DFT results

Q: What does r²SCAN+rVV10, harmonic give for Zn$_{3}$Sn$_{2}$P$_{4}$Te [I$\bar{4}$m2]?
A: The lowest zone-centre optical mode frequency calculated with r2SCAN (negative if imaginary) is 51 cm^-1, the ω$_{max}$(Γ) (r2SCAN, no LO-TO splitting) is 356 cm^-1, the ω$_{min}$ at cell-doubling q-points (r2SCAN, negative if imaginary) is 32 cm^-1, the r2SCAN most negative phonon frequency (0 if no imaginary modes) is 0 cm^-1, the phonon cutoff frequency from r2SCAN is 357 cm^-1 and the phonon DOS centroid (r2SCAN) is 202 cm^-1.

Q: What does r²SCAN give for Sc$_{2}$O$_{2}$Te [P$\bar{3}$m1]?
A: The calculated band gap is 0.00 eV.

Task: estimate the r²SCAN+rVV10 result for RuInGa$_{2}$ [P$\bar{4}$2$_{1}$m].
Answer: volume per atom 19.0 Å3/atom

Task: estimate the r²SCAN result for the LuYPt$_{6}$(111) surface [Fm$\bar{3}$m].
Answer: E$_{surf}$ 1.77 J m-2